Simulation summary

When the Mg-Hf-Rh compound MgHfRh₂ (Fm3̄m, #225) is calculated with r²SCAN, the calculated band gap is 0.00 eV.
When the Ru-Rh-Ga compound Ru₂RhGa₃ (Cmmm, #65) is calculated with r²SCAN, the electrons per atom (filled shells, Ru 4d) is 7.5, the band centre from the Fermi level (filled shells, Ru 4d) is -2.01 eV, the electrons per atom (filled shells, Rh 4d) is 8.4, the band centre from the Fermi level (filled shells, Rh 4d) is -2.56 eV, the electrons per atom (filled shells, Ga 4s) is 0.9 and the band centre from the Fermi level (filled shells, Ga 4s) is -7.53 eV.
We ran HSE on SrLaNiTaO6 (F-43m) and found that its calculated least direct gap is 4.96 eV and its calculated band gap with spin-orbit coupling is 4.73 eV.
We ran HSE on Co₃Ti₃Te₂O₁₆ (Cm, #8) and found that its calculated band gap is 1.69 eV.